Calculated properties

DFT-HSE06 predicts that MgGaAl in Imma has a lowest zone-center optical phonon frequency (negative if imaginary) of 59.21 cm^-1.

DFT-HSE06 gives In3AlSb2As2 in C2 (remark: without LO-TO splitting) an ω_max(Γ) of 334 cm^-1.